DFT results

formula; symmetry; method; result
CsCl-type TaMo; -; PET-MAD-S 1.6 (machine-learned potential); B0 183 GPa
W2MoO9; Cmmm; PBE; longest Mo–neighbour distance in the first coordination sphere 1.915 Å